Computed values

[PBE] Ga2PBr [P-6m2, #187]: electron effective mass = 0.77 m_e
[vdW-DF-C09] magnesium lead oxide (Mg3Pb5O8) [Imm2, #44] (remark: doubtful: it relaxed to a cell whose proportions differ from the given one's by over 8%): electron effective mass = 0.49 m_e
[LAK] barium titanium zirconium oxide (Ba2TiZrO6) [P4/mmm, #123], under uniaxial strain of -1% in the [100] direction: electron effective mass = 0.69 m_e
[PBEsol] potassium lithium tantalum oxide (KLiTa2O6) [Pmm2, #25]: electron effective mass = 0.47 m_e
[WC] potassium scandium zinc fluoride (KScZn2F8) [Cm, #8]: electron effective mass = 0.66 m_e
[r²SCAN+D4] magnesium aluminum oxide (Mg3Al2O6) [R3m, #160], -0.8% (0001) biaxial strain: electron effective mass = 0.37 m_e
[rSCAN] wolframite-type ScNbO4 [P2/c], +1% biaxial strain in the (001) plane: electron effective mass = 1.69 m_e
[PBEsol] wurtzite silicon carbide, under uniaxial strain of -1.5% in the [11-20] direction: electron effective mass = 0.35 m_e; vs measured: unstrained SiC (phase not stated): electron mass = 0.6 m_e (mean value)
[r²SCAN+D3(BJ)] PHF2 [P212121, #19], -1.5% (001) biaxial strain (remark: doubtful): electron effective mass = 0.73 m_e
[GLLB-SC] In3GaSe3S, isolated sheet, biaxial strain ε_∥ = +2.4%: electron effective mass = 0.21 m_e
[PBE] NaLiTaNbO6 [R3]: electron effective mass = 1.38 m_e
[r2SCAN] lanthanum bismuth aluminum oxide (LaBiAl2O6) [I-42m, #121], under uniaxial strain of -1% in the [001] direction: electron effective mass = 0.31 m_e
[r2SCAN] indium aluminum oxide (InAlO3) [R-3c, #167]: electron effective mass = 0.29 m_e
[PBEsol] matlockite-type SrFCl [P4/nmm, #129], -2.4% (001) biaxial strain: electron effective mass = 0.54 m_e
[PBEsol] GaAlPSb [Pmm2, #25] (remark: doubtful: the gap is so narrow that the bands may be inverted): electron effective mass = 0.15 m_e
[rSCAN] Cd2SSe [R3m, #160]: electron effective mass = 0.12 m_e